We ran rev-vdW-DF2 on BH overlayer on Ni(111) (slab area 0.85 × 10⁻¹⁴ cm² per cell) (remark: lies above a mixture of thinner and denser layers in rev-vdW-DF2) and found that its work function Φ at 16.5 nm⁻² is 5.29 eV and its average net Bader charge on each adsorbate at 16.5 nm^-2 is 0.15 e.
We ran optB88-vdW//rev-vdW-DF2 on the reaction Mo(H2O)(NH)* → Mo(NH)* + H2O* on Mo/N-terminated β-Mo2N(001) (remark: the same calculation in rev-vdW-DF2 missed its lab check) and found that its E_a from the adsorbed reactant is 0.52 eV.
When O at a subsurface interstitial site of the Co/Si-terminated CoSi(100) surface (1.3 O atoms/nm², lowest-energy site within 2.15 Å below the surface) is calculated with r²SCAN+rVV10 on rescaled rev-vdW-DF2 geometries (remark: the same calculation in rev-vdW-DF2 missed its lab check on pure metals; the slab may have a lower magnetic state; the clean slab may be magnetic), the absorption energy (μ_O = E(H2O) − E(H2), gas-phase references, exothermic negative) is 2.45 eV.
When H2O adsorbed on a full inhibitor layer of bis(dimethylamino)dimethylsilane (bound by SiMe2(NMe2)2 + H* → SiC4H12N* + C2H7N; 2.3 per nm²) on hydroxylated m-ZrO2(-111) surface (4.5 bridging OH/nm²) (1.33 nm² of surface per supercell) is calculated with ωB97M-V//r²SCAN+rVV10 (remark: r2SCAN+rVV10 missed its lab check on layers' densities and losses), the molecular ΔE_ads (negative for binding) is -1.06 eV.
When the reaction Si-CH3 + NH3 → Si-NH2 + CH4 of one molecule with one Si-CH3 bond in Si30C10O55H30 supercell representing OSG (SiCOH) with 1 terminal methyl per 3 Si (in the cleavage product of one 1.84 Å bond selected for a low-lying TS, attacked Si originally coordinated to 3 O and 1 C, departing C to 3 H and 1 Si at 107°, 113° and 114° relative to that bond) is calculated with r²SCAN+rVV10 (remark: the glass is a bond-switching model), the separation between the Si under attack and the incoming molecule's N is 1.68 Å.
When the reaction COH* → OH* + C* on Pt(111) is calculated with optB88-vdW//rev-vdW-DF2 (remark: the same calculation in rev-vdW-DF2 missed its lab check), the E_a from the adsorbed reactant is 2.02 eV.
When the gas-phase reaction cyclo[CH2CH2CH2CH2CH2CH2CH2CH2] → cyclo[CH2CH2CH2CH2CH2CH2CH2CH] + H is calculated with ωB97M-V//PBE0-D3(BJ), the molar reaction enthalpy at 298 K is 391.6 kJ mol⁻¹.
We ran ωB97M-V//ωB97X-D3(BJ) on the gas-phase dissociation SnF4(PH3)⁺ (in loosely held pieces) → SnF3(PH3) + F⁺ (remark: not checked against measurements) and found that its fragmentation energy at 0 K is 12.14 eV.
We ran RPBE//rev-vdW-DF2 on AlHI2* dissociation to AlI2* + H* on the NiAl(110) surface exposing both Al and Ni and found that its E_a from the adsorbed reactant is 0.06 eV and its E_TS relative to the gas-phase reactant is -1.20 eV.
We ran PBEsol on S-for-Ti substitution at the (131) twin interface in TiSi2 with the C54 structure (A = 0.73 nm² per solute, unit cell set with c > b > a) (remark: not checked against measurements; the solute relaxes over 1 Å off that site) and found that its min E_seg vs. substitutional solute in bulk TiSi2 (E_seg < 0: segregation favored) is -0.99 eV.
We ran r2SCAN on an O atom (of a hydroxyl; neighbours Ga at 1.85 Å (which has 4 O), Zn at 2.04 Å (3 O); H at 0.984 Å; 0.98 Å from the defect) at interstitial H (charge -1; as a hydroxyl; nearest metals Ga at 2.3 Å, Zn at 2.6 Å, Ga at 2.7 Å, Ga at 3.0 Å and In at 3.6 Å) in amorphous InGaZnO4 of low density (5.24 g/cm³) (remark: not checked against measurements; a learned potential made the glass; metals trap two of the electrons, and in HSE06 such forms are almost never as stable as charge +1; without the cell's charged background, about 0.2 eV higher per unit of positive charge; with the core hole its sign may differ) and found that its O 1s binding energy shift in the initial-state approximation, relative to the O mean in the pristine film is 0.87 eV and its initial-state O 1s core-level shift (CLS) from the same atom's binding energy in the pristine structure is 0.74 eV.
When the band of the bend of OH bonded to two Hf (the lower in wavenumber of 2 such; 4 modes per cell) on aminated monoclinic HfO2(001), with 3.8 bridging NH2 and 3.8 bridging OH per nm² (computational cell 1.1 nm² in area) is calculated with r²SCAN+rVV10 (remark: such values missed their lab check in r2SCAN+rVV10), the harmonic freq. (intensity-weighted avg.) is 849 cm⁻¹ and the harmonic freq. (deuterated, H → D) is 619 cm⁻¹.
When CH2/ε-TaN(10-11) (N-terminated surface) is calculated with RPBE//rev-vdW-DF2 (remark: the same calculation in rev-vdW-DF2 missed its lab check), the energy of formation from CH4(g) and H2(g) is 0.46 eV.
We ran PBEsol ΔSCF on r²SCAN+rVV10 geometries on a Si atom (in C5H15N2Si; bonded to 2 N and C, and to O of the surface) of the adsorbed product of the step O-H* + SiMe2(NMe2)2 → O-SiMe(NMe2)2* + CH4 on amorphous SiO2 with 4.1 OH per nm² (coverage 0.69 per nm²) (remark: not checked against measurements; one small patch, and a learned potential made the glass; the surface is metastable, as it has a lower form; the product may have lower forms) and found that its Si 2p3/2 core-electron binding energy shift (ΔCEBE) relative to Si attached to 2 N and 2 C in gaseous (Me2N)2SiMe2 is 1.02 eV.
We ran ωB97M-V/C-PCM//B3LYP-D4 on the reaction H2O + Ge(OH)(GeH3)(SiH3)2 → GeH4 + Ge(OH)2(SiH3)2 in aqueous solution (in pure water, 1 M undissociated molecules, continuum solvation only) (remark: checked against only a few measurements) and found that its reaction Gibbs energy Δ_rG at 25 °C is -11.4 kJ mol⁻¹.
We ran PBEsol on HSE06 geometries on Co on Si's site in 4H-SiC (P63mc) (4H polytype, charge -1, spin 2, on the hexagonal site of Si, about Cs symmetry) (remark: the ground state is unsure; not a gapped ground state in this method) and found that its total carbon spin population is 1.19 electrons, its total cobalt spin population is 2.44 electrons and its total silicon spin population is 0.36 electrons.
We ran B2GP-PLYP-D3(BJ)//ωB97X-D3(BJ) on the gas-phase dissociative ionization e⁻ + InH2Et → InH2 + C2H5⁺ + 2 e⁻ (remark: not checked against measurements) and found that its thermodynamic threshold energy at 0 K is 10.57 eV.
We ran rev-vdW-DF2 on Hhfac adsorbed on Ru(0001) (Hhfac: hexafluoroacetylacetone (enol)) and found that its adsorption-induced change in zero-point energy is -0.04 eV, its net Bader charge of the adsorbate is -1.03 e, its ΔΦ_ads at an area of 1.59 nm² per adsorbate is 0.14 eV and its harmonic ν_max of the adsorbate is 3046 cm⁻¹.
When Al on Ba's site in tetragonal BaTiO3 (P4mm) is calculated with r²SCAN with HSE06 band edges (remark: the perfect host is probably unstable at 0 K; a further charge may be stable; this method missed its lab check), the maximum stable charge state is 1 e and the q_min (lowest stable charge state) is 0.00 e.
When randomly located hydrogen interstitial defects (H_i) in NiSi2 (#225) (2.9 defects per 100 lattice sites) is calculated with PBEsol, the density ρ is 4.87 g/cc and the relative volume difference from the pristine crystal with the same number of sites (uncertain by 0.5 percentage points or more) is 0.0 %.
When the V_Al–N complex in Al3Ru2 (#139) (most stable of the nonequivalent Al vacancy sites) is calculated with RPBE on rescaled r²SCAN geometries (remark: not checked against measurements), the log10 of the vacancy concentration per host atom required to trap 50% of the N at 100 °C is -10.2, the log10 of the vacancy concentration per host atom required to trap 50% of the N at 400 °C is -5.9 and the log10 of the vacancy concentration per host atom required to trap 50% of the N at 800 °C is -3.9.
We ran PBEsol ΔSCF on r²SCAN+rVV10 geometries on an O atom (in C2H7OSi; bonded to H and Si, and to Al of the surface) of reacted SiMe3(OH) (split into C2H7OSi (on Al and O) and CH3 (on Al)) on bare α-Al2O3(0001) (coverage 0.73 per nm²) (remark: not checked against measurements; other products may be lower) and found that its core-level O 1s binding-energy shift (relative to O bonded to H and Si in gaseous SiMe3(OH)) is 1.02 eV.
When the aqueous equilibrium [Sn(H2O)5]²⁺ + Cl⁻ ⇌ [SnCl(H2O)3]⁺ + 2 H2O is calculated with PBE0-D3(BJ)/SMD//B3LYP-D4 with no outer waters (remark: the same calculation in ωB97M-V/SMD missed its lab check; the method's mean absolute error on like measurements is 8.8 log units), the log K for binding at 25 °C is 14.1.
When H interstitial in amorphous In-Zn-O (In:Zn = 1:5) (150-atom supercell, sample 3) is calculated with DD-PBE0 (remark: a learned potential made the glass; the activation energy is too high, to judge by measurements), the long-range diffusion barrier relative to the most stable site, q = +1 is 1.26 eV.
We ran rev-vdW-DF2//r²SCAN+rVV10 on AsH3 adsorbed on a-Si2N2O with mixed termination (1.7 NH2 + 3.4 OH + 3.4 NH per nm²) (1.18 nm² of surface per supercell) (remark: not checked against measurements; one patch of a glass that a learned potential made; the slab has a lower form) and found that its molecular ΔE_ads (negative for binding) is -0.26 eV.
We ran LDA on polar orthorhombic (Pca21) Hf0.5Zr0.5O2 with Ga on 6.25% of the cation sites and compensating vacancies on 1.56% of the O sites (Hf15Zr15Ga2O63 SQS (one configuration), (111) film, in-plane strain -1% biaxial, single domain, long axis labelled 1, polarization axis labelled 3 with its sense taken from the fluorite parent) (remark: not checked against measurements) and found that its out-of-plane d33,f of a substrate-clamped film is -4.70 pm/V.
We ran CCSD(T)//ωB97X-D3(BJ) on the gas-phase dissociative ionization e⁻ + NbH4 → NbH3 + H⁺ + 2 e⁻ (remark: not checked against measurements; a structure keeps a stray imaginary mode) and found that its thermodynamic threshold energy at 0 K is 16.39 eV.
When the reaction HfCl4 → HfCl3* + Cl* at a full inhibitor layer of butylphosphonic acid (bound by BuPO3H2 → PC4H10O3* + ½ H2; 5.4 per nm²), less one molecule per cell, on W(110) (clean surface) (1.48 nm² slab cell, gas phase at 10 Pa) is calculated with transition-state theory on r²SCAN+rVV10 (remark: not checked against measurements; from a constrained structure, not a true saddle; the inhibitors move aside, over an unknown barrier; the product can fall back, so it assumes a further step that takes 1 s; the reference layer relaxed to a lower form; the top may be a constrained point on the way into the layer; with estimated vibrations), the log10(r_net / s⁻¹) per site at 150 °C, competing reactions neglected is -5.4, the log10(r_net / s⁻¹) per site at 250 °C, competing reactions neglected is -6.8 and the log10(r_net / s⁻¹) per site at 350 °C, competing reactions neglected is -7.9.
When Mg substituting for one Ti atom in the first layer of the Ti(0001) surface is calculated with r²SCAN+rVV10 on rescaled rev-vdW-DF2 geometries (remark: the same calculation in rev-vdW-DF2 missed its lab check on pure metals; magnetic, but relaxed without spin; run without spin, though it may be magnetic), the formation energy of substitutional Mg on the Ti site (referenced to the elemental solids) is -0.49 eV.
We ran r²SCAN+rVV10//rev-vdW-DF2 on the SiFI adsorbate on the Ni/Si-terminated NiSi(111) facet (remark: the same calculation in rev-vdW-DF2 missed its lab check; the surface itself rearranges; an adsorbate has partly split) and found that its formation energy relative to HF(g), SiH4(g), HI(g) and H2(g) is -3.38 eV.
We ran r2SCAN on an O vacancy near the interface of amorphous Al2O3 on amorphous InGaZnO4 (0.2 Å into the amorphous InGaZnO4 from interface 1, total charge +1, reaction: H in the O vacancy → the vacancy + H on a nearby anion) (remark: one path at one site in one model; the products have a lower arrangement; only H's modes are counted; not checked against measurements) and found that its zero-point energy contribution to the forward reaction barrier for hydrogen (¹H) is -0.060 eV, its ΔE_ZPE‡ (forward, D) is -0.042 eV, its zero-point shift of the backward barrier, protium is -0.180 eV, its zero-point contribution to the barrier of the back reaction with deuterium is -0.127 eV, its zero-point energy contribution to ΔE of reaction, with hydrogen is 0.120 eV and its ZPE correction to the reaction energy (D) is 0.085 eV.
We ran PBEsol + Boltzmann transport with electron-phonon scattering on AlLi2Pd (#216) (remark: the same calculation in r2SCAN missed its lab check) and found that its phonon-limited electrical resistivity at 295 K is 7.21 uOhm cm and its λ_mfp at 295 K, from ρλ/ρ_e-ph is 11.3 nm.